- (4 0 -1)-oriented monoclinic V$_{3}$W$_{4}$Mo$_{4}$ surface (C2/m): DFT-r2SCAN surface energy per unit area 3.46 J/m^2
- ZrTi2Ge (P42/n), (001) surface: r²SCAN+rVV10 surface energy per unit area 2.12 J/m^2
- Bi31FeO32Se16 (P4mm), (102) surface, another cut: DFT-r2SCAN (remark: may be polar) surface energy per unit area 0.55 J/m^2
- (1 1 0)-oriented cubic Y$_{15}$MoAu$_{16}$ surface (Fm-3m): DFT-r2SCAN surface energy per unit area 1.07 J/m^2